Computed values

Formula & Symmetry & System & Method & Calculated energy gap [eV] & measured \\
\hline
Ge5SSe4 & C2/m & - & hybrid DFT (HSE06) & 0.16 & - \\
CuS & Fm-3m & - & hybrid DFT (HSE06) & 0.00 & - \\
Ca$_2$Cd$_3$Se$_4$Te & Cm, No. 8 & - & DFT-LDA & 0.50 & - \\
tin vanadium telluride (SnVTe$_4$) & P$\bar{6}$m2, No. 187 & - & TASK & 0.00 & - \\
tetragonal barium titanate & P4mm, No. 99 & - & HISS & 4.11 & band gap = 3.3 eV (tetragonal) \\
intermetallic Ti$_3$Cu$_2$Pd & P4/mmm, No. 123 & - & hybrid DFT (HSE06) & 0.00 & - \\
hafnium titanium nitride (HfTi$_2$N) & Cmmm, No. 65 & - & PBEsol+DMFT & 0.00 & - \\
intermetallic Zn$_2$Cu & P4/nmm, No. 129 & -1.2% (001) biaxial strain & DFT (r2SCAN) & 0.00 & - \\